Calculations on Y3Co8Ni (R-3m) with r2SCAN yield a Co–Co nearest-neighbor distance of 2.32 angstrom, a Co–Ni nearest-neighbor distance of 2.54 angstrom and an Y–Co nearest-neighbor distance of 2.90 angstrom.
Calculations on FeNa₃O₁₂S₃ (R-3, rhombohedral) with r2SCAN+U yield a S–O nearest-neighbor distance of 1.45 angstrom, a Fe–O nearest-neighbor distance of 1.99 angstrom and a Na–O nearest-neighbor distance of 2.28 angstrom.
With r2SCAN, we obtain for LiAcW2O8 (P-1) a W–O nearest-neighbor distance of 1.75 angstrom, a Li–O nearest-neighbor distance of 1.96 angstrom and an Ac–O nearest-neighbor distance of 2.53 angstrom.
With r2SCAN, we obtain for LiN₇P₄ (Pmn2₁, orthorhombic) a P–N nearest-neighbor distance of 1.56 angstrom and a Li–N nearest-neighbor distance of 2.04 angstrom.
With r2SCAN, we obtain for Ba₃In₄Pt₄ (Immm, orthorhombic) a Pt–In nearest-neighbor distance of 2.79 angstrom and a Ba–Pt nearest-neighbor distance of 3.15 angstrom.
Calculations on Cs3Mn2Br7 (I4/mmm) with r2SCAN+U+rVV10 yield a Mn–Br nearest-neighbor distance of 2.65 angstrom and a Cs–Br nearest-neighbor distance of 3.59 angstrom.
With r2SCAN, we obtain for IrMoNb₆ (Amm2, orthorhombic) a Nb–Mo nearest-neighbor distance of 2.79 angstrom, a Nb–Ir nearest-neighbor distance of 2.80 angstrom and a Nb–Nb nearest-neighbor distance of 2.80 angstrom.
Calculations on C₂₄H₃₄Cl₂N₄NiO₄P₂S₄ (P-1, triclinic) with r2SCAN+rVV10 yield a C–S nearest-neighbor distance of 1.72 angstrom, a C–Cl nearest-neighbor distance of 1.74 angstrom, a N–Ni nearest-neighbor distance of 1.89 angstrom and a P–S nearest-neighbor distance of 1.94 angstrom.
With r2SCAN+U, we obtain for CrHO₈Se₃ (Pnma, orthorhombic) a H–O nearest-neighbor distance of 0.97 angstrom, a Se–O nearest-neighbor distance of 1.67 angstrom and a Cr–O nearest-neighbor distance of 1.98 angstrom.
With r2SCAN, we obtain for As₂HfP₂Zr₃ (P3m1, trigonal) a Hf–P nearest-neighbor distance of 2.57 angstrom, a Zr–P nearest-neighbor distance of 2.59 angstrom, a Hf–As nearest-neighbor distance of 2.76 angstrom and a Zr–As nearest-neighbor distance of 2.79 angstrom.
Calculations on Nb4Ge2C (Pbam) with r2SCAN yield a Nb–C nearest-neighbor distance of 2.17 angstrom and a Nb–Ge nearest-neighbor distance of 2.67 angstrom.
Calculations on Fe(SO4)2 (R3) with r2SCAN+U yield a S–O nearest-neighbor distance of 1.45 angstrom and a Fe–O nearest-neighbor distance of 1.99 angstrom.
Calculations on Ga₃RhSc₃Sn₂ (P-62m, hexagonal) with r2SCAN yield a Rh–Ga nearest-neighbor distance of 2.61 angstrom, a Sc–Rh nearest-neighbor distance of 2.71 angstrom and a Ga–Sn nearest-neighbor distance of 2.77 angstrom.
With r2SCAN+rVV10, we obtain for Li4ZnBr6 (Cc) a Zn–Br nearest-neighbor distance of 2.35 angstrom and a Li–Br nearest-neighbor distance of 2.54 angstrom.
With r2SCAN, we obtain for AgGa₃Sr₂ (Pmm2, orthorhombic) a Ga–Ga nearest-neighbor distance of 2.53 angstrom, an Ag–Ga nearest-neighbor distance of 2.62 angstrom, a Sr–Ga nearest-neighbor distance of 3.39 angstrom and a Sr–Ag nearest-neighbor distance of 3.40 angstrom.
Calculations on Pt₄Si₃SnY₂ (P-4m2, tetragonal) with r2SCAN yield a Pt–Si nearest-neighbor distance of 2.35 angstrom, a Pt–Sn nearest-neighbor distance of 2.61 angstrom and an Y–Si nearest-neighbor distance of 3.15 angstrom.